With DFT-r2SCAN, we obtain for an aluminum dopant on a germanium site (Al_Ge) (site 3 of 5) in ordered Si0.5Ge2.5N4 [Pm] (substituted fraction x = 1/10) (remark: doubtful: the moment doesn't fit the electron count, so bands are partly filled on this k-mesh) a net spin moment of the cell of 0.590 μB and a largest spin moment on one atom of 0.170 μB.
With PBE+D3(BJ), we obtain for an aluminum dopant on a silicon site (Al_Si) in Cs2SiSe3 [C2/m] (dopant: Al, 16.7%) (remark: doubtful) a net spin moment of the cell of 0.000 μB and a largest spin moment on one atom of 0.000 μB.
Calculations on RbCs3Cl2Br2 [I4/mmm] with DFT-PBE yield an electron effective mass of 0.41 m_e.
With DFT-r2SCAN, we obtain for a (10-10)-oriented slab of PdMnGe (ca. 10 Å thick, outermost palladium exchanged for nickel) a density of states within about 0.2 eV of the Fermi level of 0.395 states/eV per atom, a spin polarisation near the Fermi level of -6.13 % and a largest spin moment on one atom of 3.945 μB.
With DFT-r2SCAN, we obtain for ZrHf2TiN4 [Cm] (remark: doubtful: it includes the strain energy of another functional's geometry) an energy of mixing from ZrTi3N4 and ZrHf3N4 in the C2/m structure of 2.722 meV/atom.
With DFT-PBEsol, we obtain for a neutral oxygen-site vacancy (V_O) (next to 1 Ge and 2 Ti) in GeTiO4 [Cmmm] (supercell size: 24 atoms) a mean outward shift of the defect site's first shell of neighbours of -0.151 Å and a largest shift of a host atom of 0.692 Å.
Calculations on Ti2CSe2 [I4/mmm] with optB88-vdW yield a computed band gap of 0.00 eV.
When HfO2 (phase not stated) is measured, the band gap is 6.0 eV (gate oxide). With DFT (LDA), we obtain for the (100) surface plane of hafnium oxide (HfO2) [Pca21] (7.9 Å thick film) a computed band gap of 3.88 eV.
Calculations on Cd5MgO6 [Cm] with PBE+D3 yield a volume of 16.1 Å³/atom.
Calculations on the (110) surface of B2 FeRh [Pm-3m] (10.5 Å film) with PW91 yield a magnetic moment of 2.11 μB/atom.
Calculations on the (010) surface plane of WCoP [Pnma] (5.6 Å thick film) with MACE-MPA-0 (machine-learned potential) yield a surface energy of 2.33 J/m2.
With DFT-PBE, we obtain for NiFeB2 [Pmn21] a volume of 8.0 Å³/atom.
Calculations on SnZrS2Se2 [Pm] with PET-OMAD-S+D3(BJ) (machine-learned potential) yield a bulk modulus of 43 GPa.
Calculations on Ga4In3AlAs8 [P3m1] with DFT-PBE yield a formation energy of -0.29 eV/atom.
Calculations on a 2D sheet of V2Mo2Se3Te5 [Pm] (2 monolayers) with DFT (LDA) (remark: doubtful) yield a work function of 4.93 eV.
With DFT-PBEsol, we obtain for a neutral Si vacancy (next to 2 Ge, 2 Si and 8 Ti) in Ti4Si3Ge [Fmmm] (32-atom cell) a density of states within about 0.4 eV of the Fermi level of 0.690 states/eV per atom.
With DFT-PBEsol, we obtain for AlY3O6 [R3] a volume of 12.5 Å³/atom.
Calculations on the (001) surface plane of barium orthostannate (Ba2SnO4) [I4/mmm] (13.4 Å thick film) with WC yield a computed smallest direct gap of 2.554 eV.
With LAK, we obtain for Sn substituting for Sb (site 2 of 4) in Ga3Al3As2Sb4 [P1] (1 in 8) (remark: doubtful: it includes the strain energy of another functional's geometry) a substitution energy of 1.18 eV.
Calculations on Al2AsSb [R3m] with HSE06@PBE yield a computed band gap of 0.96 eV.
Calculations on the (100) surface plane of TlCu2Te2 [I4/mmm] (5.9 Å thick film) with DFT-r2SCAN yield a density of states within about 0.2 eV of the Fermi level of 0.455 states/eV per atom.
With PBE+D3(BJ), we obtain for a 2D sheet of CdI2-type hafnium disulfide (1 monolayer) an electron affinity of 5.12 eV.
With DFT-PBEsol, we obtain for the (010) surface of YSc2In2N5 [Immm] (7.0 Å film) a mean distance to the nearest neighbour of 2.256 Å, a distance between the film's outermost nuclei of 4.828 Å and a shortest distance between two atoms of 2.170 Å.
With DFT (LDA), we obtain for PbCd2SeTe2 [Cm] a computed widest gap near the Fermi level of 0.838 eV and a computed gap between filled and empty levels of 0.838 eV.